Simulation summary

| formula | symmetry | method | remark | result |
|---|---|---|---|---|
| Sc4Pd2PtAg | R-3m | r2SCAN | metallic, and in good metals electrons carry most of the heat | bulk modulus divided by modulus of rigidity 2.97; longitudinal wave speed c_L 4.66 km s⁻¹; shear sound velocity 2.24 km s⁻¹; average sound velocity 2.52 km s⁻¹; Debye temp. 285 K; minimum lattice thermal conductivity 0.73 W m⁻¹ K⁻¹ |
| YPt2Al4 | Pnma | r2SCAN | - | calculated band gap including spin-orbit coupling 0.00 eV |
| Y3Mg3PtZn2 | P-62m | r2SCAN | - | volume per atom 22 A^3/atom |
| Nb3MoTe8 | Pm | r2SCAN+rVV10 | - | magnetization M 0.0 Bohr magnetons per atom |
| SrLaCuGe3 | Fmmm | r2SCAN | - | imaginary part of the interband dielectric function at 3 eV 14; imaginary part of the interband dielectric function at 5 eV 7.9 |
| Sc6NiIn2 | P-62m | r2SCAN | - | g(E_F) 0.67 per eV per atom |
| La4RhIr2 | C2/m | r2SCAN | metallic, and in good metals electrons carry most of the heat | bulk modulus divided by modulus of rigidity 3.17; longitudinal wave speed c_L 3.14 km s⁻¹; shear sound velocity 1.48 km s⁻¹; average sound velocity 1.67 km s⁻¹; Debye temp. 162 K; minimum lattice thermal conductivity 0.36 W m⁻¹ K⁻¹ |
| ZrAu5 | P-62m | r2SCAN | - | worst-axis ρ_0λ 11.8 ×10⁻¹⁶ Ω m² |